Within SOGGA11, Y4Ni2InSn4 (space group P-1) is found to have an electronic DOS in a window of about ±0.4 eV centered on the Fermi energy of 0.478 states/eV per atom. Within PBEsol, Cd substituting for Sn in Sr2SnO4 (space group Cmce) (1 in 4) is found to have a substitution energy of 5.38 eV. A (010) slab of monoclinic La2MnNiO6 (8.1 Å thick film) was studied in HSE06, where its net magnetic moment μ equals 0.50 μB/atom. WPd4 (space group R-3m) was studied in r2SCAN+SOC, where its electronic DOS in a window of about ±0.2 eV centered on the Fermi energy equals 1.049 states/eV per atom. Within HSE06, Hg replacing Au (Hg_Au) in blue gold (AuIn2) (1 out of 8) is found to have an electronic DOS in a window of about ±0.4 eV centered on the Fermi energy of 0.288 states/eV per atom. Within r2SCAN, a (010) slab of LaNiGe2 (space group Pnma) (10.5 Å thick film) is found to have a ⟨dNN⟩ of 2.526 Å, a slab thickness between the outermost nuclei of 8.606 Å and a shortest interatomic distance of 2.328 Å. Zr2Pt2TeS2Se5 (space group Pm) was studied in r2SCAN+rVV10, where its mean S–neighbor distance (3 nearest neighbors) equals 2.444 Å and its mean Te–neighbor distance (3 nearest neighbors) equals 2.890 Å. Within rev-vdW-DF2, Ge4Zn2O4BrCl3 (space group P1) is found to have a mixing enthalpy with respect to C2/m Ge2ZnO2Cl2 and C2/m Ge2ZnO2Br2 of 1.118 meV per atom. The (110) surface of TaNbW2 (space group Fm-3m) (11.3 Å film) was studied in r2SCAN+SOC, where its surface energy equals 2.99 J/m². Within HISS, the (11-20) surface of Ir2Cu3Al3 (space group P3m1) (10.4 Å film) is found to have an electronic DOS in a window of about ±0.2 eV centered on the Fermi energy of 0.313 states/eV per atom. Within r2SCAN+D3(BJ)-ATM, Hf6CuTe2 (space group P-62m) is found to have a heat of formation of -0.44 eV per atom. A (100) slab of YBiV2O8 (space group I-4m2) (10.8 Å thick film) was studied in PET-OMat-S (machine-learned potential), where its surface energy equals 0.40 J/m². Within r2SCAN, a (11-20) slab of MgCdSTe (space group R3m) (4.3 Å thick film) is found to have a surface energy of 0.29 J/m². A neutral Au vacancy (5-fold site) in La2IrAu3Ga4 (space group P-4m2) (30-atom cell, from the pure elements) was studied in BEEF-vdW (remark: doubtful: it includes the strain energy of another functional's geometry), where its defect formation energy equals 1.12 eV. Mn2Ga2AlIn (space group Amm2) was studied in r2SCAN (remark: doubtful), where its volume per atom equals 17.7 Å^3/atom. Within r2SCAN, a (101) slab of NbPd (space group P4/mmm) (11.5 Å thick film) is found to have an electronic DOS in a window of about ±0.2 eV centered on the Fermi energy of 0.990 states/eV per atom.